Crystal; Symmetry; System; Functional; Result
SrMg4Zn; Pmma; neutral vacant zinc site, 48-atom cell; HSE03; near-Fermi-level density of states (DOS, window half-width ≈ 0.4 eV) 0.440 states/eV per atom
Hg2Zn2SeTe3; P-4m2; arsenic-on-tellurium substitution (next to 2 Hg and 2 Zn), 1 in 12; PBEsol; energy of substitution 0.79 eV